At the r²SCAN+rVV10 level, a polar tetragonal (P4mm) PbTiO3(001) slab between the (001) faces of two short-circuited platinum electrodes (17 cation planes thick, ending in PbO, fcc Pt strained to fit the film, abrupt single-domain model, with La in place of all the outermost cations at its top interface, polarized toward the top interface, planes counted from the interface that the polarization points away from) (remark: not checked against measurements) shows an electronic density of states D(E_F) in cation layer 13 of 0.0012 per eV per cation, an electronic density of states D(E_F) in cation layer 14 of 0.17 per eV per cation, an electronic density of states D(E_F) in cation layer 15 of 0.0024 per eV per cation, an electronic density of states D(E_F) in cation layer 16 of 0.18 per eV per cation and an electronic density of states D(E_F) in cation layer 17 of 0.12 per eV per cation.
According to ωB97M-V/C-PCM//B3LYP-D4, the formation of SiH3(OH) and SiF(OH)2(CH2SiH3) from HF and Si(OH)2(OSiH3)(CH2SiH3) in aqueous solution (1 M in pure H2O, no dissociation, no explicit solvent waters) (remark: checked against only a few measurements) has a G(products) − G(reactants) at 25 °C of -30.2 kJ mol⁻¹.
At the LDA level, wurtzite GaN with La on 33.3% of the cation sites ((0001) film at -2% biaxial strain, one quasi-random Ga32La16N48 cell) (remark: not checked against measurements) shows a lattice parameter a of 3.327 Å and a c-axis lattice constant of 5.566 Å.
According to CCSD(T)//ωB97X-D3(BJ), the gas-phase EI fragmentation pathway RuBr(CO)3 + e⁻ → Ru(CO)3 + Br⁺ + 2e⁻ (remark: not checked against measurements) has a thermochemical threshold at 0 K of 14.63 eV.